Calculated properties

- methylated amorphous SiO2 with 2.8 × 10¹⁴ Si-CH3/cm² and 1.4 × 10¹⁴ OH/cm² (SiOCH model), reaction [C4H10O3Si]H* + Ru(EtCp)2 → [C4H10O3Si]Ru(EtCp)* + EtCpH (Ru(EtCp)2 = bis(ethylcyclopentadienyl)ruthenium) at a full inhibitor layer of butyltrihydroxysilane (bound by Si(nBu)(OH)3 → SiC4H11O3* + H*; 2.8 per nm²), less one molecule per cell,, cell footprint 1.45 nm², gas pressure set to 10 Pa: transition-state theory on r2SCAN+rVV10 (remark: not checked against measurements; an unconfirmed saddle; one patch of a glass that a learned potential made; the slab may have a lower form; with estimated vibrations) Arrhenius activation energy of the reaction from the adsorbed state (250 °C) 1.66 eV, log10 of the prefactor of the reaction from the adsorbed state in s⁻¹ (250 °C) 12.9, log10 of the rate constant of the reaction from the adsorbed state in s⁻¹ (250 °C) -3.1, log10 of the reverse rate constant in s⁻¹ (250 °C) 9.2, log10 of the reaction probability per collision (250 °C) -15.7